Simulation summary

platinum indium germanide Pt$_{3}$In$_{3}$Ge$_{4}$ (Im$\bar{3}$m) by a learned potential, on a structure that the potential relaxed and DFT didn't -> equilibrium volume V$_{0}$ from ML force field relaxation only (no DFT relaxation) 18.46 Å3/atom, MLIP formation energy (MLIP-relaxed structure, no DFT relaxation) -0.375 eV per atom, MLP-predicted formation energy with respect to competing phases for a structure relaxed by the MLP only, without DFT 11 meV per atom
strontium scandium hafnium nitride SrSc$_{2}$Hf$_{2}$N$_{5}$ (Cm) by a learned potential, on a structure that the potential relaxed and DFT didn't -> equilibrium volume V$_{0}$ from ML force field relaxation only (no DFT relaxation) 12.47 Å3/atom, MLIP formation energy (MLIP-relaxed structure, no DFT relaxation) -1.781 eV per atom, MLP-predicted formation energy with respect to competing phases for a structure relaxed by the MLP only, without DFT 102 meV per atom
molybdenum platinum nitride Mo$_{2}$PtN (P6$_{3}$/mmc) by a learned potential, on a structure that the potential relaxed and DFT didn't -> equilibrium volume V$_{0}$ from ML force field relaxation only (no DFT relaxation) 12.55 Å3/atom, MLIP formation energy (MLIP-relaxed structure, no DFT relaxation) -0.280 eV per atom, MLP-predicted formation energy with respect to competing phases for a structure relaxed by the MLP only, without DFT 127 meV per atom
Ta$_{4}$Si$_{3}$O$_{16}$ (I$\bar{4}$3m) by a learned potential, on a structure that the potential relaxed and DFT didn't -> equilibrium volume V$_{0}$ from ML force field relaxation only (no DFT relaxation) 11.33 Å3/atom, MLIP formation energy (MLIP-relaxed structure, no DFT relaxation) -3.058 eV per atom, MLP-predicted formation energy with respect to competing phases for a structure relaxed by the MLP only, without DFT 68 meV per atom
Y$_{4}$N$_{2}$Te$_{3}$ (C2/m) by a learned potential, on a structure that the potential relaxed and DFT didn't -> equilibrium volume V$_{0}$ from ML force field relaxation only (no DFT relaxation) 24.39 Å3/atom, MLIP formation energy (MLIP-relaxed structure, no DFT relaxation) -1.736 eV per atom, MLP-predicted formation energy with respect to competing phases for a structure relaxed by the MLP only, without DFT 52 meV per atom
cesium hafnium tin nitride CsHf$_{6}$SnN$_{9}$ (P3) by a learned potential, on a structure that the potential relaxed and DFT didn't -> equilibrium volume V$_{0}$ from ML force field relaxation only (no DFT relaxation) 16.77 Å3/atom, MLIP formation energy (MLIP-relaxed structure, no DFT relaxation) -1.444 eV per atom, MLP-predicted formation energy with respect to competing phases for a structure relaxed by the MLP only, without DFT 76 meV per atom
Zn8Ta7HCO27 (P1) by a learned potential, on a structure that the potential relaxed and DFT didn't -> equilibrium volume V$_{0}$ from ML force field relaxation only (no DFT relaxation) 12.32 Å3/atom, MLIP formation energy (MLIP-relaxed structure, no DFT relaxation) -2.373 eV per atom, MLP-predicted formation energy with respect to competing phases for a structure relaxed by the MLP only, without DFT 120 meV per atom
intermetallic RbHf$_{2}$W$_{5}$Bi (P4/nmm) by a learned potential, on a structure that the potential relaxed and DFT didn't -> equilibrium volume V$_{0}$ from ML force field relaxation only (no DFT relaxation) 22.42 Å3/atom, MLIP formation energy (MLIP-relaxed structure, no DFT relaxation) -0.073 eV per atom, MLP-predicted formation energy with respect to competing phases for a structure relaxed by the MLP only, without DFT 117 meV per atom